Relaxed structures from a DFT study of an O vacancy near the interface of orthorhombic HfO2(100) on amorphous SiO2

They can include metastable forms and reference structures, such as a clean host or a free molecule. Learned potentials proposed many of the starting structures, and made any amorphous part.

A periodic cell (Hf100O347Si74, charge -1, net moment 1 μB), relaxed in HSE06:
521
Lattice="11.312 11.2991 0 -11.2096 11.2991 0 0 0 25.829" pbc="T T T"
O -1.608 7.972 0.022
O -0.083 10.213 0.043
O -1.567 19.266 0.004
O -0.049 21.52 0.038
O 2.881 6.014 0.141
O -4.494 12.367 0.14
O -6.327 7.638 0.22
O 4.943 7.646 0.223
O 6.764 12.381 0.156
O 2.921 17.303 0.164
O 0.354 6.771 0.322
O -4.023 8.839 0.258
O 7.242 8.852 0.275
O -1.935 13.195 0.276
O 9.325 13.206 0.288
O 0.386 18.059 0.32
O -8.819 10.914 0.381
O 2.456 10.925 0.391
O 4.922 15.445 0.419
O -6.331 15.453 0.417
Hf 2.453 13.136 0.939
Hf -2.139 15.408 0.947
Hf -2.179 4.118 0.954
Hf 1.102 4.968 0.974
Hf -8.816 13.13 0.953
Hf 1.136 16.251 0.952
Hf -7.718 9.29 1.087
Hf 3.553 9.302 1.105
Hf -0.004 8.57 1.203
Hf 0.039 19.868 1.188
Hf 4.616 5.876 1.29
Hf -4.453 10.678 1.258
Hf 6.808 10.691 1.269
Hf -5.331 14.089 1.347
Hf 4.671 17.169 1.291
Hf -3.064 7.379 1.405
Hf -0.786 11.906 1.429
Hf 10.47 11.907 1.437
Hf 5.931 14.094 1.357
Hf -3.016 18.676 1.405
O -2.502 10.704 1.747
O -0.389 3.702 1.848
O 8.756 10.711 1.756
O -6.989 12.906 1.784
O 4.275 12.902 1.784
O -0.35 14.993 1.839
O -4.704 6.189 1.876
O 1.861 8.43 1.901
O -4.66 17.492 1.881
O 1.9 19.725 1.892
O 0.94 1.088 2.449
O 2.012 3.384 2.441
O -5.951 10.051 2.393
O 5.318 10.051 2.409
O 0.995 12.39 2.443
O -3.548 14.62 2.409
O 7.725 14.621 2.418
O 2.063 14.693 2.415
O -2.403 5.592 2.574
O 3.187 5.563 2.639
O -7.115 7.878 2.642
O -1.375 7.904 2.562
O 4.157 7.871 2.65
O -2.36 16.888 2.572
O -1.323 19.2 2.552
O -0.267 10.192 2.674
O -4.749 12.31 2.716
O 6.512 12.315 2.725
O 3.262 16.864 2.654
O -0.218 21.486 2.672
O 0.717 6.126 2.943
O 0.769 17.413 2.938
O -3.783 8.646 2.978
O 7.482 8.635 2.991
O -8.246 10.683 3.014
O 3.022 10.678 3.019
O -5.926 15.309 3.021
O 5.346 15.303 3.023
O -1.493 1.625 3.109
O -1.446 12.92 3.101
Hf 0.258 2.834 3.613
Hf -4.224 5.094 3.643
Hf 2.42 7.299 3.619
Hf -6.618 11.807 3.598
Hf 4.646 11.81 3.606
Hf 0.312 14.136 3.603
Hf -4.18 16.395 3.641
Hf 2.463 18.59 3.61
Hf -2.019 9.657 3.712
Hf 9.24 9.652 3.718
Hf 3.416 4.058 4.008
Hf -0.994 6.28 4.023
Hf -5.628 8.552 3.957
Hf 5.639 8.556 3.972
Hf -10.001 10.827 3.978
Hf 1.264 10.837 3.978
Hf -3.29 13.103 4.013
Hf 7.972 13.104 4.022
Hf 3.473 15.356 4.007
Hf -0.946 17.572 4.014
O -0.954 4.224 4.519
O -5.453 6.499 4.471
O 5.807 6.498 4.488
O 1.249 8.752 4.501
O -3.188 11.055 4.527
O 8.074 11.054 4.532
O -7.715 13.268 4.46
O 3.541 13.267 4.454
O -0.916 15.518 4.507
O 1.306 20.048 4.502
O 0.513 1.279 5.015
O -6.213 10.311 5.006
O 5.051 10.319 5.021
O 0.562 12.583 5.005
O -3.944 14.851 5.035
O 7.33 14.855 5.047
O -1.68 19.368 5.048
O 2.745 5.804 5.109
O -1.726 8.077 5.053
O 2.797 17.1 5.102
O 1.672 3.534 5.212
O -2.82 5.806 5.2
O -7.329 8.045 5.239
O 3.928 8.054 5.242
O -0.585 10.339 5.249
O 1.716 14.838 5.182
O -2.775 17.1 5.203
O -5.054 12.587 5.302
O 6.216 12.591 5.306
O -0.531 21.63 5.251
O 0.178 6.513 5.725
O -4.333 8.789 5.67
O 6.923 8.786 5.684
O -8.797 11.045 5.707
O 2.458 11.046 5.71
O -2.083 13.321 5.746
O 9.187 13.319 5.749
O 4.71 15.546 5.707
O -6.559 15.552 5.717
O 0.23 17.81 5.709
Hf -2.19 4.07 6.284
Hf 4.553 6.329 6.274
Hf 0.08 8.604 6.264
Hf -4.44 10.838 6.262
Hf 6.824 10.85 6.281
Hf -8.922 13.087 6.264
Hf 2.344 13.102 6.262
Hf -2.146 15.368 6.278
Hf 4.608 17.615 6.266
Hf 0.122 19.885 6.263
Hf -3.171 7.401 6.592
Hf -7.634 9.627 6.604
Hf 3.635 9.648 6.613
Hf -0.887 11.926 6.601
Hf 10.369 11.919 6.608
Hf -5.396 14.166 6.635
Hf 1.414 16.408 6.639
Hf -3.126 18.687 6.601
Hf 1.359 5.112 6.656
Hf 5.883 14.163 6.656
O -4.856 6.211 7.1
O 1.919 8.513 7.124
O -0.32 15.275 7.146
O -4.818 17.489 7.124
O 1.96 19.811 7.131
O -0.36 3.958 7.163
O -2.629 10.799 7.177
O 8.641 10.78 7.169
O -7.106 13.033 7.177
O 4.166 13.028 7.172
O 0.829 1.127 7.582
O -1.39 7.939 7.635
O -5.878 10.195 7.627
O 5.394 10.199 7.644
O 0.87 12.447 7.563
O -1.343 19.207 7.632
O 3.15 5.635 7.684
O -3.625 14.721 7.675
O 7.665 14.722 7.693
O 3.192 16.944 7.661
O -2.506 5.668 7.815
O -7 7.935 7.839
O 4.264 7.941 7.836
O -0.256 10.184 7.803
O 2.053 14.673 7.847
O -2.483 16.952 7.831
O -0.215 21.462 7.806
O 1.983 3.376 7.916
O -4.73 12.432 7.927
O 6.544 12.453 7.947
O 0.773 6.238 8.337
O -3.752 8.544 8.318
O 7.498 8.523 8.322
O 0.815 17.512 8.337
O -1.517 1.743 8.405
O -8.203 10.774 8.355
O 3.069 10.779 8.363
O -1.492 13.039 8.411
O -5.965 15.214 8.431
O 5.297 15.245 8.399
Hf 0.184 2.864 8.929
Hf -4.334 5.189 8.887
Hf 2.497 7.41 8.869
Hf -2.041 9.708 8.866
Hf 9.194 9.672 8.867
Hf -6.511 11.931 8.934
Hf 0.241 14.178 8.91
Hf -4.295 16.482 8.908
Hf 2.555 18.668 8.873
Hf 4.757 11.954 8.958
Hf -10.044 10.757 9.148
Hf -1.08 6.401 9.175
Hf 1.23 10.813 9.179
Hf -3.345 13.199 9.25
Hf -1.03 17.638 9.195
Hf 3.412 4.029 9.342
Hf -5.575 8.658 9.269
Hf 5.672 8.677 9.279
Hf 7.954 13.205 9.33
Hf 3.46 15.298 9.33
O 1.205 8.731 9.642
O -5.561 6.579 9.667
O 5.674 6.574 9.678
O 1.271 20.008 9.65
O -0.961 4.335 9.817
O -1.038 15.561 9.8
O 8.265 11.21 9.937
O -2.968 11.265 9.984
O -7.697 13.255 9.973
O 3.559 13.267 9.968
O 0.615 1.202 10.093
O 0.687 12.554 10.059
O 2.72 5.819 10.245
O -1.695 8.144 10.214
O -6.133 10.419 10.215
O 5.142 10.439 10.236
O 2.808 17.09 10.23
O -1.646 19.392 10.212
O -0.589 10.352 10.337
O -0.536 21.594 10.343
O -2.867 5.949 10.368
O -3.845 14.905 10.403
O 7.349 14.996 10.369
O -2.868 17.24 10.404
O -7.388 8.151 10.509
O 3.868 8.186 10.503
O 1.595 14.857 10.455
O 1.605 3.524 10.609
O -5.077 12.738 10.568
O 6.224 12.743 10.584
O -4.281 8.937 10.93
O 6.985 8.925 10.926
O 0.019 6.558 11
O -6.55 15.614 11.027
O 4.708 15.579 11.029
O 0.071 17.765 11.006
O -2.136 2.192 11.125
O -8.975 10.821 11.088
O 2.204 10.827 11.109
Hf 4.431 6.423 11.43
Hf 0.139 8.662 11.424
Hf 4.499 17.659 11.417
Hf 0.173 19.861 11.415
Hf -2.247 4.255 11.468
Hf -9.052 12.84 11.491
Hf -2.208 15.588 11.532
Hf -4.597 10.933 11.634
Hf 6.715 10.924 11.643
Hf 10.012 11.688 11.644
Hf 2.146 12.966 11.571
Hf -1.355 11.704 11.67
Hf 1.223 5.255 11.839
Hf -3.052 7.537 11.807
Hf -3.018 18.845 11.829
Hf 1.314 16.423 11.919
O -4.886 6.334 12.131
Hf -5.344 14.344 12.088
Hf 5.965 14.334 12.095
O 6.347 6.385 12.153
O 1.825 8.262 12.296
Hf -7.918 9.445 12.281
Hf 3.31 9.577 12.314
O 1.86 19.529 12.292
O -0.39 15.285 12.418
O -0.447 3.979 12.503
O 0.326 12.735 12.515
O 0.289 1.479 12.595
O -2.896 11.042 12.585
O 8.454 11.028 12.552
O 2.994 5.813 12.809
O 3.074 17.157 12.81
O -2.484 5.795 12.946
O -1.388 8.149 12.855
O -0.37 10.303 12.902
O 3.552 12.212 12.878
O 2.23 14.623 12.914
O -1.344 19.455 12.869
O -0.232 21.58 12.903
O -6.114 10.374 13.046
O -7.772 12.325 12.956
O -2.468 17.105 12.995
O -6.63 7.736 13.127
O 5.207 10.333 13.07
O 6.171 12.536 13.08
O -5.163 12.575 13.094
O -3.756 3.788 13.183
O 4.58 7.746 13.153
Si -0.669 13.854 13.212
O -3.851 15.164 13.202
O 1.88 3.292 13.263
Si 0.276 2.863 13.402
Si -5.161 7.203 13.538
O -3.976 8.245 13.509
O 7.268 8.283 13.523
Si 6.064 7.26 13.558
O -6.696 14.731 13.56
O 4.726 14.69 13.606
Si 4.864 11.804 13.74
O 0.793 5.858 13.752
Si -6.454 11.821 13.755
O 0.864 17.133 13.776
Si -0.983 9.258 13.991
Si -0.875 20.556 13.991
Si -3.438 5.142 14.104
Si -3.463 16.48 14.141
O -8.515 9.825 14.163
O 2.702 9.883 14.198
Si 3.228 14.776 14.203
Si 2.267 6.146 14.297
Si 2.343 17.385 14.311
Si 3.15 3.532 14.369
O -4.772 5.989 14.583
O -4.775 17.354 14.619
O -0.093 13.998 14.718
O 0.295 8.74 14.811
O 0.389 19.998 14.812
O -0.282 2.663 14.854
O -2.123 9.583 15.09
O 9.212 9.604 15.106
O 2.976 16.12 15.084
O 2.884 4.912 15.154
O 2.513 7.453 15.186
Si 1.862 8.944 15.183
O 2.615 18.697 15.193
Si 1.965 20.183 15.155
O 2.903 13.616 15.312
O -2.553 4.986 15.444
O -6.464 11.986 15.382
O 4.834 11.988 15.364
O -8.351 13.682 15.476
O -2.584 16.286 15.48
O 0.428 11.618 15.927
O -10.832 11.594 15.979
Si -0.12 13.13 16.056
Si -0.259 1.753 16.186
Si -7.106 13.145 16.347
Si 4.106 13.153 16.27
O -1.781 7.361 16.434
O -1.734 18.647 16.419
O -1.683 12.961 16.482
O -6.136 14.449 16.524
O 5.041 14.479 16.483
Si -2.108 8.946 16.591
O 9.502 12.85 16.587
Si -1.995 20.239 16.595
Si -1.882 5.776 16.697
O -9.421 9.507 16.671
O 1.753 9.541 16.71
Si -1.829 17.064 16.696
O -0.422 16.33 16.995
O -0.49 5.027 17.06
Si 0.518 10.509 17.116
Si 0.661 21.741 17.127
O 0.666 13.977 17.194
O 7.483 14.39 17.246
O 0.515 2.624 17.305
O -3.706 14.356 17.329
O -3.538 9.138 17.386
O 7.795 9.162 17.399
O -0.891 9.705 17.359
O -0.747 20.942 17.377
Si -5.16 14.871 17.742
Si 6.022 14.893 17.686
O 3.665 12.724 17.787
Si -2.462 13.466 17.788
Si 8.665 13.479 17.812
O -7.534 12.711 17.855
Si -0.104 15.118 18.034
Si -0.247 3.804 18.106
O -2.691 5.573 18.063
O -5.108 16.445 18.142
O 6.086 16.462 18.112
O -2.573 16.857 18.103
O -10.288 11.248 18.488
O 0.769 11.366 18.476
O -3.014 12.195 18.603
O -1.431 14.383 18.644
O -1.614 3.106 18.661
O 8.009 12.285 18.665
Si -4.243 8.907 18.853
Si 7.086 8.911 18.859
Si -3.982 5.809 18.961
O -5.647 14.043 19.04
O 5.553 14.054 18.983
Si -3.868 17.104 18.992
O 5.472 9.045 19.14
O -5.855 9.043 19.151
O 0.631 4.281 19.348
O -4.003 7.377 19.261
O 7.322 7.379 19.261
Si -6.961 13.154 19.321
Si 4.238 13.162 19.256
O 0.768 15.638 19.266
O 1.269 6.847 19.649
O 1.299 18.209 19.666
O 0.618 9.337 19.947
O -3.539 9.947 19.868
O 7.795 9.945 19.882
O 10.052 11.304 19.92
Si 8.472 11.404 19.93
Si 0.384 22.24 19.936
Si 0.315 10.904 19.953
Si -2.779 11.363 19.955
O -6.516 11.837 20.114
O 4.681 11.845 20.061
O 0.545 20.663 20.119
O -1.235 11.117 20.221
O 3.299 13.976 20.321
Si 1.223 16.732 20.326
O -3.833 5.067 20.38
Si 1.138 5.4 20.36
O 3.103 8.649 20.374
O -8.22 8.73 20.399
O -7.908 13.966 20.372
O -3.747 16.378 20.424
Si 1.558 8.19 20.508
Si -6.612 8.778 20.581
Si 4.702 8.772 20.562
Si 1.563 19.527 20.569
O 2.604 5.076 20.918
O 2.699 16.421 20.873
O 1.073 11.707 21.111
O -10.256 11.779 21.125
O -3.297 12.248 21.179
O 5.123 15.609 21.196
O -6.143 15.691 21.196
O -6.109 7.429 21.324
O 5.236 7.447 21.326
O 8.087 12.189 21.262
Si 3.565 3.905 21.417
Si 3.596 15.197 21.378
O 5.053 9.931 21.64
Si 4.72 11.498 21.643
O 0.251 16.785 21.629
O 0.166 5.515 21.652
O -6.223 9.907 21.68
Si -6.543 11.476 21.694
Si -4.641 15.937 21.69
Si 6.62 15.912 21.663
O 1.031 7.944 22.026
O 1.109 19.206 22.09
O 7.302 14.573 22.23
O -7.972 11.74 22.337
O -4.022 14.574 22.266
O 3.323 11.757 22.355
O 5.8 12.392 22.442
Si -4.001 12.978 22.396
Si 7.299 12.978 22.389
Si 1.747 11.944 22.541
Si -9.538 11.977 22.541
O -5.485 12.362 22.531
O -4.785 5.768 22.797
Si 0.443 6.634 22.798
O -4.715 17.081 22.836
Si 0.5 17.878 22.807
Si -5.819 7.015 22.865
Si 5.473 7.041 22.876
O 3.376 3.663 23.014
O 3.37 14.962 22.971
O 1.386 2.15 23.146
O 1.417 13.412 23.136
O 4.086 6.722 23.62
O -10.039 10.894 23.648
O 4.124 17.978 23.635
O -0.905 6.77 23.669
O -5.106 8.21 23.721
O 6.176 8.24 23.733
O 1.256 10.864 23.654
O -3.136 12.697 23.742
O -0.863 18.023 23.656
O 1.62 6.255 23.818
O 8.109 12.705 23.766
O 1.658 17.488 23.846
Si 2.513 2.85 24.123
Si 2.539 14.14 24.098
Si 2.827 6.973 24.64
Si 2.862 18.24 24.647
O 3.357 13.046 24.934
O -7.902 13.033 24.951
O 2.696 19.765 25.147
O 2.661 8.492 25.158
Si -5.399 8.67 25.224
Si 5.87 8.685 25.237
Si -10.121 11.066 25.234
Si 1.157 11.056 25.238
Si -3.305 13.209 25.241
Si -1.105 6.432 25.257
Si 7.952 13.224 25.259
Si -1.069 17.72 25.25
O 1.88 3.574 25.489
O -0.613 4.791 25.516
O 1.909 14.868 25.463
O -0.581 16.077 25.507
O -6.066 10.092 25.614
O 5.201 10.106 25.631
O -3.794 14.706 25.604
O 7.468 14.722 25.618
O 0.582 1.23 25.758
O -2.652 5.887 25.803
O 0.64 12.52 25.75
O -2.614 17.18 25.805
